First-principles data

According to DFT-LDA, a (10-10)-oriented film of PtCrSb2 (thickness: approx. 7 Å) has a DOS within ~0.2 eV of E_F of 0.528 states/eV per atom, a near-E_F spin polarization of 30.16 % and a largest local magnetic moment (spin contribution) of 2.896 μB.

According to PBE+D3(BJ), a two-dimensional structure of monoclinic HfSnSe2Te2 in Pm (1-layer slab) (remark: doubtful) has a DOS within ~0.2 eV of E_F of 0.234 states/eV per atom.

According to GGA-PBE, hexagonal HfTaN2(11-20) surface in P-6m2 (slab thickness = 9.0 Å) has a DOS within ~0.2 eV of E_F of 0.465 states/eV per atom.

According to r2SCAN+SOC, tetragonal Ta2WRu(1 1 0) surface in P4/mmm (slab thickness = 6.7 Å) (remark: doubtful) has a DOS within ~0.2 eV of E_F of 0.760 states/eV per atom.

At the r2SCAN meta-GGA level, NiZnAl4 in I422 shows a DOS within ~0.2 eV of E_F of 0.329 states/eV per atom.

At the PW91 level, monoclinic RhSi(0 1 0) surface in P2_1/c (slab thickness = 9.2 Å) shows a DOS within ~0.2 eV of E_F of 0.312 states/eV per atom.

At the r2SCAN meta-GGA level, the (001) surface of ThPd in Pnma (14.5 Å film) shows a DOS within ~0.2 eV of E_F of 0.895 states/eV per atom.

At the DFT-LDA level, ZrSi2 in Fddd shows a DOS within ~0.2 eV of E_F of 0.340 states/eV per atom.

According to optB86b-vdW, the (11-20) surface of millerite (NiS) in R3m (18.8 Å film) has a DOS within ~0.2 eV of E_F of 0.441 states/eV per atom.

At the GGA-PBEsol level, monoclinic CuAl3(0 1 0) surface in C2/m (slab thickness = 4.2 Å) (remark: doubtful) shows a DOS within ~0.2 eV of E_F of 0.459 states/eV per atom.

According to GGA-PBE, hexagonal HfZr2NbN4 in P-6m2 has a DOS within ~0.2 eV of E_F of 0.356 states/eV per atom.

At the DFT-LDA level, a two-dimensional structure of tetragonal Fe2AsCl in P4mm (2-layer) shows a DOS within ~0.2 eV of E_F of 0.551 states/eV per atom, a near-E_F spin polarization of 22.27 % and a largest local magnetic moment (spin contribution) of 2.275 μB.

According to GGA-PBE, orthorhombic HfZr2N3(0 1 0) surface in Pmmn (slab thickness = 4.6 Å) (remark: doubtful) has a DOS within ~0.2 eV of E_F of 0.527 states/eV per atom.

According to GGA-PBEsol, rhombohedral CoMn(10-10) surface in R-3m (slab thickness = 5.6 Å) (remark: doubtful) has a DOS within ~0.2 eV of E_F of 2.002 states/eV per atom.

At the r2SCAN meta-GGA level, a (110)-oriented film of RuTi (thickness: approx. 9 Å) shows a DOS within ~0.2 eV of E_F of 0.636 states/eV per atom.

At the PBE+D3(BJ) level, a two-dimensional structure of monoclinic VSnS4 in C2/m (1-layer slab) shows a DOS within ~0.2 eV of E_F of 0.446 states/eV per atom, a near-E_F spin polarization of 70.28 % and a largest local magnetic moment (spin contribution) of 0.825 μB.

According to GGA-PBE, PtGe4 in P4/nbm has a DOS within ~0.2 eV of E_F of 0.389 states/eV per atom.

According to r2SCAN meta-GGA, hexagonal Ta2N(10-10) surface in P-31m (slab thickness = 9.1 Å) has a DOS within ~0.2 eV of E_F of 0.622 states/eV per atom.

According to GGA-PBE, rhombohedral Ba3Al3SiGe2(10-10) surface in R32 (slab thickness = 4.4 Å) (remark: doubtful) has a DOS within ~0.2 eV of E_F of 0.357 states/eV per atom.

According to GGA-PBE, hcp Ag(0001) surface in P6_3/mmc (slab thickness = 14.4 Å) has a DOS within ~0.2 eV of E_F of 0.304 states/eV per atom.

According to GGA-PBEsol, delafossite PtCoO2(11-20) surface (slab thickness = 5.6 Å) has a DOS within ~0.2 eV of E_F of 0.605 states/eV per atom.

According to RPBE, a (001) film of In2Sn (about 7 Å thick ({110} on the underlying tetragonal axes), with Cd for the outermost In) has a DOS within ~0.2 eV of E_F of 0.522 states/eV per atom.

At the GGA-PBE level, tetragonal LaCu2Si2 in I4/mmm shows a DOS within ~0.2 eV of E_F of 0.288 states/eV per atom.

According to GGA-PBE, C11b WSi2(1 1 0) surface (slab thickness = 9.1 Å) has a DOS within ~0.2 eV of E_F of 0.479 states/eV per atom.

According to GGA-PBE, tetragonal ordered Ba0.8Sr0.2(1 0 0) surface in I4/m (slab thickness = 16.2 Å) has a DOS within ~0.2 eV of E_F of 1.313 states/eV per atom.

According to GGA-PBEsol, B31 NiSi(1 0 0) surface (slab thickness = 7.6 Å) has a DOS within ~0.2 eV of E_F of 0.569 states/eV per atom.

At the DFT-LDA level, tetragonal CaBe2Ge2 in P4/nmm shows a DOS within ~0.2 eV of E_F of 0.168 states/eV per atom.

At the GGA-PBE level, PdTe2 in P-3m1 shows a DOS within ~0.2 eV of E_F of 0.495 states/eV per atom and an average band velocity magnitude at E_F of 6.318 10⁵ m/s.

At the PBE+D3(BJ) level, monoclinic PtSSe in P2_1/m (remark: doubtful) shows a DOS within ~0.2 eV of E_F of 0.165 states/eV per atom.

At the GGA-PBE level, monoclinic Cu3Al2 in C2/m shows a DOS within ~0.2 eV of E_F of 0.250 states/eV per atom.

According to GGA-PBEsol, tetragonal IrPt4(0 0 1) surface in I4/m (slab thickness = 5.9 Å) has a DOS within ~0.2 eV of E_F of 1.824 states/eV per atom.

According to DFT-LDA, the (010) surface of W3Mo2 in Fmmm (4.4 Å film) has a DOS within ~0.2 eV of E_F of 1.036 states/eV per atom.